a Si dangling bond (backed by three C) near the interface of SiO2 on the polar faces of 4H-SiC (model 3), 0.6 Å into the 4H-SiC from interface 1, the Si face, (0001), of 4H-SiC against SiO2, total charge 0, reaction: Si• + HF → Si-F + H
functional: DFT-r2SCAN
remark: one path at one site in one model; the released atom ends up bonded, not free; not checked against measurements
Ea (forward): 1.04 eV
reverse activation energy: 3.74 eV
energy difference between final and initial states, E_f − Ei: -2.70 eV

Si_2O≡Si dangling bond near the Si(001)/HfSiO4 interface, 0.6 Å into the Si from interface 2, the lower (001) face of Si against HfSiO4, total charge 0, reaction: Si-H + H2O → Si-OH + H2
functional: DFT-HSE06
remark: one path at one site in one model; not checked against measurements
Ea (forward): 1.66 eV
reverse activation energy: 1.45 eV
energy difference between final and initial states, E_f − Ei: 0.21 eV

near-interface indium dangling bond (backed by two phosphorus atoms and one oxygen atom) in a stack of HfO2 on indium-terminated InP(001), 0.9 Å into the InP from interface 2, the lower cation-terminated (001) face of InP against HfO2, total charge 0, reaction: In-H → bare In + H in a nearby bond
functional: DFT-r2SCAN
remark: one path at one site in one model; the bonds that change differ from those named; not checked against measurements
Ea (forward): 1.75 eV

Si0.5Ge0.5(001)/SiO2 interface with Si0.5Ge0.5 pseudomorphically strained to Si, Si dangling bond (backed by two Si and one Ge, a centre of the Pb family) near the interface, 0.9 Å into the Si0.5Ge0.5 from interface 1, total charge 0, reaction: Si-H + HF → Si-F + H2
functional: HISS
remark: one path at one site in one model; not checked against measurements
Ea (forward): 1.75 eV

near-interface Ge dangling bond with three Ge back-bonds at GeO2/Ge(001), 0.9 Å into the Ge from interface 1, total charge 0, reaction: Ge-H → bare Ge + H on a nearby anion
functional: HISS
remark: one path at one site in one model; not checked against measurements
Ea (forward): 0.87 eV
reverse activation energy: 0.27 eV
energy difference between final and initial states, E_f − Ei: 0.59 eV

V_O near the interface of SiO2 on Si0.75Ge0.25(001), Si0.75Ge0.25 lattice-matched in plane to Si, 5.7 Å into the amorphous SiO2 from interface 1, total charge 0, reaction: Si-Si + HCl → Si-Cl + H-Si
functional: DFT-r2SCAN
remark: one path at one site in one model; an end point may not be fully relaxed; may include a change elsewhere in the stack; more than one step, with one saddle converged; the reactants have a lower arrangement; not checked against measurements
Ea (forward): 1.31 eV

Ge_2O≡Ge dangling bond near the Ge(001)/HfO2 interface, 0.4 Å into the Ge from interface 2, the lower (001) face of Ge against HfO2, total charge 0, reaction: Ge-H + H′2 → Ge-H′ + HH′
functional: DFT-r2SCAN
remark: one path at one site in one model; an end point may not be fully relaxed; more than one step, with one saddle converged; the path dips below its start; not checked against measurements
Ea (forward): 0.63 eV

N dangling bond (backed by three Si) near the interface of Si3N4 on Si(111), 5.2 Å into the amorphous Si3N4 from interface 1, total charge 0, reaction: N-H → bare N + H on a nearby anion
functional: HISS
remark: one path at one site in one model; not checked against measurements
Ea (forward): 0.90 eV
reverse activation energy: 0.64 eV
energy difference between final and initial states, E_f − Ei: 0.26 eV